Simulation summary

ωB97X-D3(BJ) gives the gas-phase ligand exchange Rh(acac)(cod) + Al(CH3)3 → Rh(CH3)(cod) + Al(acac)(CH3)2 (acac: acetylacetonate, cod: 1,5-cyclooctadiene) a Rh-O distance (reacting bond in the first reactant) of 2.05 Å, a Rh-O Mayer bond order (reacting bond in the first reactant) of 0.70, a Hirshfeld charge on the Rh in the first reactant of 0.34 e, a Al-C distance (reacting bond in the second reactant) of 1.96 Å, a Al-C Mayer bond order (reacting bond in the second reactant) of 1.05 and a Hirshfeld charge on the Al in the second reactant of 0.59 e. ωB97X-D3(BJ) predicts that the gas-phase protolysis Rh(acac)3 + HI → Rh(acac)2I + Hacac (Hacac: acetylacetone (enol), acac: acetylacetonate) has a Rh-O distance (reacting bond in the first reactant) of 2.00 Å, a Rh-O Mayer bond order (reacting bond in the first reactant) of 1.11, a Hirshfeld charge on the Rh in the first reactant of 0.56 e, a H-I distance (reacting bond in the second reactant) of 1.61 Å and a H-I Mayer bond order (reacting bond in the second reactant) of 0.99. ωB97X-D3(BJ) predicts that gaseous Rh(OH)2⁻ (triplet, anion of: dihydroxorhodium) has a Rh-O distance (center to ligand) of 1.972 Å and a O-Rh-O angle of 179 degrees. ωB97X-D3(BJ) predicts that the transition state of the gas-phase silylation Rh(acac)(cod) + SiH4 → Rh(SiH3)(cod) + Hacac (singlet path, step 1 of 2; Hacac: acetylacetone (enol), acac: acetylacetonate, cod: 1,5-cyclooctadiene) has a Rh-O distance (bond that the reaction breaks) of 2.04 Å, a Rh-O Mayer bond order (bond that the reaction breaks) of 0.70, a H-Si distance (bond that the reaction breaks) of 1.58 Å, a H-Si Mayer bond order (bond that the reaction breaks) of 0.66, a Rh-Si distance (bond that the reaction forms) of 2.55 Å and a Rh-Si Mayer bond order (bond that the reaction forms) of 0.45.